Simulation summary

Q: What does LAK on r²SCAN geometries give for a Zn atom (bonded to 4 O at 1.90 to 2.00 Å) in amorphous multicomponent oxide with In, Ga and Zn cations in a mole ratio of 2:1:1 (defect-free, quenched sample 1) (remark: such values missed their lab check; a learned potential made the glass)?
A: The zinc-67 quadrupolar coupling C_Q is 13.9 MHz.

Task: estimate the LAK on r²SCAN geometries result for an O atom (bonded to 3 In and 1 Zn; to 2 In and 2 Zn without the defect; 2.70 Å from the defect) at interstitial H (charge -1; as a hydroxyl; nearest metals Zn at 2.3 Å, Zn at 2.4 Å, In at 2.7 Å, In at 2.7 Å and In at 3.1 Å) in amorphous multicomponent oxide with In, Ga and Zn cations in a mole ratio of 5:1:6 (remark: such values missed their lab check; a learned potential made the glass; metals trap two of the electrons, and in HSE06 such forms are almost never as stable as charge +1; includes a lasting rearrangement of the glass).
Answer: ¹⁷O quadrupolar coupling constant C_Q 1.92 MHz

Task: estimate the GGA-PBEsol result for the band of the bend of SiH bonded to three Si (6 modes per cell) at the reacting site before the step N-H* + HfCl4 → N-HfCl3* + HCl on NH2/H-terminated Si(100)-(2×1) (one of each per dimer, all NH2 on the same side of the dimer row) (1.2 nm² cell) (remark: not checked against measurements).
Answer: IR intensity per cell with the field normal to the surface 0.8 km/mol

Task: estimate the r²SCAN+rVV10//rev-vdW-DF2 result for cyclo[CCH2CH2CHCHCH2CH2CH]_ad + O_ad → cyclo[CCCH2CH2CHCHCH2CH2]_ad + OH_ad on the (0001) surface of Ru (remark: the same calculation in rev-vdW-DF2 missed its lab check).
Answer: activation barrier from reactants adsorbed at infinite separation 1.22 eV

Q: What does r²SCAN+rVV10 give for the band of the O-H stretch of weakly hydrogen-bonded OH bonded to Si (2 modes per cell) at the reacting site after the step O-H* + O-MoCl4* → (O)2MoCl3* + HCl (earlier: MoCl5 binds at O-H and loses Cl as HCl) on a-SiO2 (4.1 OH/nm²) (1.5 nm² cell) (remark: such values missed their lab check in r2SCAN+rVV10; one small patch, and a learned potential made the glass; the product may have lower forms)?
A: The ω_harm (lowest mode of the band) is 3697 cm^-1 and the maximum harmonic wavenumber among the band's modes is 3725 cm^-1.

Task: estimate the rev-vdW-DF2 result for Zn in place of one Si atom 4.5 Å below the Si-terminated hexagonal MoSi2(10-11) surface.
Answer: vertical offset of Zn above the highest atoms of the clean substrate -4.55 Å, displacement Δr of Zn from its nominal lattice site 0.03 Å, distance between Zn and the closest Si atom 2.53 Å, distance between Zn and the closest Mo atom 2.62 Å, Bader charge of the zinc atom 0.02 e and Δr_max (host atoms) 0.09 Å

Q: What does transition-state theory on optB88-vdW//r²SCAN+rVV10 give for bis(tert-butylimido)bis(dimethylamido)molybdenum adsorbed on a full inhibitor layer of butanal (bound by butanal → C4H7O* + ½ H2; 5.6 per nm²) on bare TiN(100) slab (1.78 nm² cell) (remark: not checked against measurements; its electronic state is in doubt; with estimated vibrations)?
A: The base-10 logarithm of the rate constant for desorption of the intact molecule in s⁻¹ at 150 °C is 9.1, the base-10 logarithm of the rate constant for desorption of the intact molecule in s⁻¹ at 250 °C is 11.1 and the base-10 logarithm of the rate constant for desorption of the intact molecule in s⁻¹ at 350 °C is 12.5.

Q: What does DD-RSH-CAM give for the point defect Ru_i in GeAsSe (Pnna, #52) (remark: a lower state may be missing; less sure for a partly filled d or f shell; this method missed its lab check)?
A: The (+/2+) level relative to the valence band maximum is 0.72 eV, the (+/2+) level's depth below the conduction band minimum is 1.77 eV, the (0/+) level relative to the valence band maximum is 0.99 eV, the (0/+) level's depth below the conduction band minimum is 1.49 eV, the (-/0) level relative to the valence band maximum is 1.76 eV and the (-/0) level's depth below the conduction band minimum is 0.72 eV.

Task: estimate the HSE06 ΔSCF on r²SCAN geometries result for a metal with a share of the trapped electrons at an O vacancy (charge 0) in amorphous In-Ga-Zn oxide (In:Ga:Zn = 2:3:1) (remark: not checked against measurements; a learned potential made the glass; some sites may ionize in a larger cell).
Answer: In 3d ⟨ΔE_b⟩ over 5 In sites (zero at the mean In binding energy of the film without defects) -0.71 eV, In 3d BE shift vs. the defect-free film's In mean (lowest of 5 In sites) -1.38 eV, In 3d binding energy minus its mean over In atoms in the defect-free film, highest of 5 sites where the atom in question is In -0.19 eV and In 3d binding energy shift scatter (1σ, 5 sites where the selected atom is In) 0.49 eV

Task: estimate the ωB97X-D3(BJ) result for gaseous InMe2F⁺ (doublet, cation of: fluorodimethylindium).
Answer: Hirshfeld charge q(In) 0.94 e, least positive methyl ligand charge (Hirshfeld) 0.09 e, q_max (Hirshfeld, single CH3 ligand) 0.26 e, Hirshfeld charge q(F) -0.28 e, spin population (Hirshfeld) of the indium atom 0.13 and Hirshfeld spin population per methyl ligand (minimum value) 0.10

Q: What does optB88-vdW//rev-vdW-DF2 give for the reaction 1/2 TiSi2(s) + SiH2Cl2(g) → 2 Si(s) + 1/2 TiCl4(g) + H2(g) (remark: this method missed its lab check, putting depositions too far uphill)?
A: The reaction energy (electronic) is -0.43 eV, the reaction free energy at 200 °C with each gas at 1 bar is -0.65 eV, the reaction free energy at 300 °C with each gas at 1 bar is -0.69 eV and the reaction free energy at 400 °C with each gas at 1 bar is -0.73 eV.

Q: What does PBEsol on rescaled r²SCAN geometries give for an additional O atom in a-W36Si14N50 (mean over cells, without zero-point energy) (remark: not checked against measurements; a learned potential made the glass)?
A: The energy change per atom on dissolving from triplet O2 gas into the most stable site is -3.88 eV.